Simulation summary

bare cubic TaN(100), distorted, F atom (bonded to B, and to Ta of the surface; one of 2 alike) of intact adsorbed BF3, coverage 0.65 per nm² | r2SCAN+rVV10 (remark: the thin slab distorts; the surface is metastable, as it has a lower form) | d(F–B): 1.49 angstrom | adsorbate–surface F–Ta bond length: 2.22 angstrom | Δz above the uppermost heavy atom of the adsorbate-free surface: 1.6 angstrom